Crystal; Space group; Functional; Theoretical energy gap [eV]; measured
orthorhombic SbNbO4; Cmc21; HSE06; 3.3; SbNbO4 (Pna21): band gap = 3.12 eV (powder)
Cu3Ga; Fm-3m; r2SCAN; 0.0; -
monoclinic TaZrW2C4; P2/m; HISS; 0.0; -
trigonal Hf5TaSiC3; P3m1; r²SCAN+rVV10; 0.0; -